DFT results

Co₂NbTe₆ (cobalt niobium telluride) in P-3m1, no. 164 / r2SCAN+rVV10 / formation energy from the elements: -0.29 eV atom⁻¹
La₈Fe₄Ti₄GeAsP₂N₁₂ in Pmm2, no. 25, (110) facet / DFT-r2SCAN / surface energy σ: 1.35 J/m^2